Calculated properties

We ran r2SCAN with HSE06 band edges on the N self-interstitial (N(i)) in Ca3BN3 (P4/mmm, #123) and found that its triple acceptor level (−2/−3) above E_v is 1.03 eV and its triple acceptor level (−2/−3) below E_c is 0.30 eV.